Simulation summary

a ferroelectric Pca2_1 Hf₀.₅Zr₀.₅O₂(001) film sandwiched between Mo(110) electrodes under short-circuit conditions (8 cation planes thick, ordered alloy, bcc Mo strained to fit the film, abrupt single-domain model, polarization counted from cubic fluorite, with 1 O added for each outermost cation at its top interface, polarized away from the top interface) was studied in TASK on r²SCAN+rVV10 geometries (remark: not checked against measurements), where its out-of-plane electric field in the film (negative if it opposes the polarization) equals -3.0 MV/cm.

a ferroelectric Pca2_1 Hf₀.₅Zr₀.₅O₂(001) film sandwiched between Ru(0001) electrodes under short-circuit conditions (abrupt monodomain MFM stack, ordered alloy of 8 cation layers, hcp Ru strained to the ferroelectric's lattice, P with respect to cubic fluorite) was studied in TASK on r²SCAN+rVV10 geometries (remark: not checked against measurements; the electrode is strained by up to 5.9%), where its out-of-plane electric field in the film (negative if it opposes the polarization) equals 3.1 MV/cm.

a short-circuited metal-insulator-metal stack (metal: W(110), insulator: wurtzite Al₀.₆₇Sc₀.₃₃N(0001)) (8 cation planes thick, ordered alloy with zigzag chains of the rarer cation, bcc W strained to fit the film, abrupt single-domain model, with 1/3 N removed for each outermost cation at its top interface, polarized away from the top interface) was studied in LDA on r²SCAN+rVV10 geometries (remark: not checked against measurements), where its out-of-plane electric field in the film (negative if it opposes the polarization) equals 2.6 MV/cm.

Within TASK on r²SCAN+rVV10 geometries, a shorted capacitor of polar (Pca21) Hf0.5Zr0.5O2 (001) between W(110) electrodes (8 cation planes thick, ordered alloy, bcc W strained to fit the film, abrupt single-domain model, polarization counted from cubic fluorite, with 1/2 O added and 1/2 H added for each outermost cation at its top interface, polarized away from the top interface) (remark: not checked against measurements) is found to have an out-of-plane electric field in the film (negative if it opposes the polarization) of 2.2 MV/cm.

Within TASK on r²SCAN+rVV10 geometries, a short-circuited TiN(111)/Hf₀.₅Zr₀.₅O₂(001)/TiN(111) capacitor with a polar Pca2_1 film and Ti-terminated electrodes (8 cation planes thick, ordered alloy, rock-salt TiN strained to fit the film, abrupt single-domain model, polarization counted from cubic fluorite, with Zr in place of all the outermost cations at its top interface, polarized toward the top interface) (remark: not checked against measurements) is found to have an out-of-plane electric field in the film (negative if it opposes the polarization) of -3.9 MV/cm.